KTaO3/BiAlO3 heterojunction on Ba0.5Pb0.5GeO3(001) by a dielectric-dependent hybrid with spin–orbit coupling (remark: this method failed a lab check: barrier for electrons) -> conduction-band edge of the second layer above that of the first layer -0.484 eV
InGaAs (In fraction 0.0625)/AlAs heterojunction on GaAs(001) by HSE06 with spin–orbit coupling -> conduction-band edge of the second layer above that of the first layer 0.169 eV, valence-band edge of the first layer above that of the second layer 0.611 eV, calculated band gap Eg of the first layer 1.191 eV, calculated band gap Eg of the second layer 1.971 eV
LaYO3(001) with a KPrS2(10-14) overlayer by r²SCAN+rVV10 with HSE06 band edges (remark: 4f levels left out) -> valence-band edge of the film above that of the substrate 0.60 eV, conduction-band edge of the film above that of the substrate -2.68 eV
CsICl2(01-12) grown on OsAs2(001) by r²SCAN+rVV10 -> W_sep 1.27 J m-2, shortest interatomic distance across the interface 2.40 angstrom, interfacial dipole 1.67 eV
AlSb(110) with a La overlayer by r²SCAN with HSE06 band edges (remark: this method failed a lab check: a barrier's change between two contacts on one III–V crystal; this method failed a lab check: a barrier's change between two nitrides or other such compounds on Si or Ge) -> n-type Schottky barrier 0.59 eV, p-type Schottky barrier 0.98 eV
Ni(111) on WO3(−101) (monoclinic tungsten trioxide structure) by r²SCAN+rVV10 with HSE06 band edges -> n-type Schottky barrier 0.01 eV
Bi in place of Ge at the interface of NiGe(101) on Ge(111), 1.79×10¹⁴ per cm² by HSE (remark: the reference site may not be converged; an idealized interface; the same calculation in r2SCAN failed its lab check) -> segregation energy relative to bulk germanium -1.39 eV, segregation energy E_seg from the NiGe interior -0.95 eV, impurity energy in bulk NiGe relative to bulk germanium -0.44 eV
Si(111) with a Zr5Si3 overlayer, with Te segregated at the interface by r²SCAN -> specific interfacial energy 1.00 J m-2
W5Si3(100)/AlN(10-10) interface by r²SCAN+rVV10 with HSE06 band edges (remark: this method failed a lab check: a barrier's change between two metals on one substrate) -> n-type Schottky barrier 2.48 eV, p-type Schottky barrier 3.16 eV
GaN covered by a-B0.7Si0.3O1.65 by r²SCAN (remark: a learned potential made the glass) -> dielectric layer mass density 1.842 g cm⁻³, electronic dielectric constant of the gate insulator 2.038
MoSi2(110) grown on Pd3P2S8(0001) by r²SCAN+rVV10 -> shortest interatomic distance across the interface 2.42 angstrom, interfacial dipole -0.78 eV
CdZnTe2(100) [zincblende (110)] with a ZnTe(110) overlayer, lattice match 2 by HSE (remark: not checked against measurements) -> valence-band edge of the film above that of the substrate -0.05 eV, conduction-band edge of the film above that of the substrate 0.46 eV
4H-SiC covered by a-Si0.5Y0.5O1.5N0.17 by r²SCAN (remark: a learned potential made the glass) -> dielectric layer mass density 3.872 g cm⁻³, electronic dielectric constant of the gate insulator 3.177
PtSc on a-ZrO2 by r²SCAN with HSE06 band edges (remark: a learned potential made the glass; doubtful) -> p-type Schottky barrier 4.233 eV
P213 CoSi(111) on P63mc AlN(0001)A by r²SCAN+rVV10 with HSE06 band edges (remark: this method failed a lab check: a barrier's change between two metals on one substrate) -> n-type Schottky barrier 2.67 eV, p-type Schottky barrier 2.98 eV
6H-SiC(000-1) with an IrGe overlayer by r²SCAN -> specific interfacial energy 1.25 J m-2
TiSb2(101) grown on CaMg2As2(10-11) by r²SCAN+rVV10 (remark: this method failed a lab check: work of separation) -> W_sep 0.67 J m-2
crystalline HfTaN2 on a-HfSiO4, with 7 interfacial O atoms per nm² by r²SCAN (remark: a learned potential made the glass; this method failed its lab check) -> gate electrode EWF 4.725 eV
Si(110) with a HfGe overlayer by r²SCAN -> specific interfacial energy 0.49 J m-2
crystalline PtRe on a-Al2O3, with 7 interfacial O atoms per nm² by r²SCAN (remark: a learned potential made the glass; this method failed its lab check) -> gate electrode EWF 6.483 eV
Ba0.5Pb0.5ZrO3/PbHfO3 heterojunction on Ba0.5Pb0.5ZrO3(001) by a dielectric-dependent hybrid with spin–orbit coupling -> valence-band edge of the first layer above that of the second layer -0.284 eV, calculated band gap Eg of the first layer 4.388 eV, calculated band gap Eg of the second layer 3.010 eV
Fd-3m LiGa(100) on Pnnm FeAs2(101) by r²SCAN+rVV10 with HSE06 band edges (remark: this method failed a lab check: a barrier's change between two metals on one substrate) -> n-type Schottky barrier 0.84 eV, p-type Schottky barrier 0.48 eV
Cu2SiS3(010) grown on GaSb(110) by r²SCAN+rVV10 -> W_sep 0.55 J m-2, shortest interatomic distance across the interface 2.41 angstrom, interfacial dipole 0.73 eV
Cu2ZnSiS4(110) grown on Er2O2Se(01-11) by r²SCAN+rVV10 -> W_sep 0.67 J m-2, shortest interatomic distance across the interface 1.99 angstrom, interfacial dipole 0.70 eV
S in place of Si at the interface of C54-TiSi2(111) on Si(001), 1.12×10¹⁴ per cm² by HSE (remark: a lone dopant may differ; an idealized interface; the same calculation in r2SCAN failed its lab check) -> ΔE_seg from C54-TiSi2 -0.60 eV, change in the conduction-band Schottky barrier with dopant segregation (doped − undoped) 0.00 eV
ZnTe(110) with an AlSb(110) overlayer by HSE -> valence-band edge of the film above that of the substrate 0.54 eV
Sn(110) grown on SrCaGe(001) by r²SCAN+rVV10 -> shortest interatomic distance across the interface 2.71 angstrom, interfacial dipole 2.14 eV
HoTl(110)/La2Hf2O7(110) interface by r²SCAN+rVV10 with HSE06 band edges (remark: this method failed a lab check: a barrier's change between two metals on one substrate; 4f levels left out) -> n-type Schottky barrier 1.64 eV, p-type Schottky barrier 4.27 eV
P42/mnm GeO2(100) on Fddd Ag2SO4(111) by r²SCAN+rVV10 -> W_sep 0.36 J m-2, shortest interatomic distance across the interface 2.42 angstrom, interfacial dipole 0.25 eV
GaN covered by a-Si0.8Sc0.2O1.9 by r²SCAN with hybrid band edges (remark: a learned potential made the glass; this method failed a lab check: barrier for electrons) -> electron injection barrier 4.155 eV
Al0.1875Ga0.8125As0.5625Sb0.4375/In0.6875Al0.3125As0.625P0.375 heterojunction on In0.5Al0.5As(110) by HSE06 with spin–orbit coupling -> conduction-band edge of the second layer above that of the first layer -0.158 eV, valence-band edge of the first layer above that of the second layer 0.591 eV, calculated band gap Eg of the first layer 0.932 eV, calculated band gap Eg of the second layer 1.365 eV
NiSi(001)/Si(001) interface with N substituted for Si, 1.12·10¹⁴ at./cm² by HSE (remark: another sort of site lies lower; a nearly equal site gives another shift; a coarse k-mesh; this method puts another site lower; an idealized interface; the same calculation in r2SCAN failed its lab check) -> change in the conduction-band Schottky barrier with dopant segregation (doped − undoped) -0.10 eV